formula	space group	system	functional	remark	result
orthorhombic Sr2Ni4Ga3Sn	No. 21	Tl_Ga (4-fold site), site fraction 1/9	DFT (LDA)	-	density of states within about 0.4 eV of the Fermi energy 0.580 states/eV per atom
hexagonal FeGe	No. 191	Rh_Ge (site 2 of 2), site fraction 1/18	DFT-r2SCAN	-	density of states within about 0.4 eV of the Fermi energy 0.568 states/eV per atom; near-E_F spin polarization -9.01 %; M_tot per cell 36.41 μB; largest local spin magnetic moment μ_spin 2.182 μB
Zr3Rh2PdAl3	P-62m	-	DFT-HSE06	-	density of states within about 0.4 eV of the Fermi energy 0.371 states/eV per atom
orthorhombic RuW3Ni2Cu2Al8	No. 69	-	DFT-r2SCAN	-	density of states within about 0.4 eV of the Fermi energy 0.476 states/eV per atom
Mn3TeO8	C2/m	-	rVV10	not the ground state; doubtful: this method may have relaxed the cell to another structure than the given one	density of states within about 0.4 eV of the Fermi energy 0.328 states/eV per atom; near-E_F spin polarization -7.06 %; largest local spin magnetic moment μ_spin 2.689 μB
orthorhombic CeCoSi2	No. 63	Ga_Si (3-fold site), site fraction 1/16	DFT-PBEsol	doubtful: two programs disagree under PBEsol	density of states within about 0.4 eV of the Fermi energy 1.437 states/eV per atom
Ga2AlN2As	P3m1	S substituting for As (next to 1 Al and 3 Ga), 12.5% S	HISS	-	density of states within about 0.4 eV of the Fermi energy 0.061 states/eV per atom
triclinic In3S4	No. 2	-	GAM	-	density of states within about 0.4 eV of the Fermi energy 0.246 states/eV per atom
hexagonal Zr3Pt2NiAl3	No. 189	-	TPSS	-	density of states within about 0.4 eV of the Fermi energy 0.469 states/eV per atom
HfTi2VN4	P4mm	O substituting for N (next to 1 Hf and 5 Ti), 1 in 16	DFT-r2SCAN	-	density of states within about 0.4 eV of the Fermi energy 0.529 states/eV per atom
NbWGe2Si2	P4mm	-	DFT-HSE06	-	density of states within about 0.4 eV of the Fermi energy 0.210 states/eV per atom
tetragonal Ca2PtZn3Ga4	No. 115	neutral Pt_Ga (site 2 of 3), 30 atoms per supercell	DFT-HSE06	-	density of states within about 0.4 eV of the Fermi energy 0.359 states/eV per atom